Compound; Space group; Method; Remark; Maximum zone-center phonon frequency (no LO-TO splitting) [cm⁻¹]
SnSr2BaSe4; Imma; r2SCAN+rVV10; "has imaginary modes; without LO-TO splitting"; 160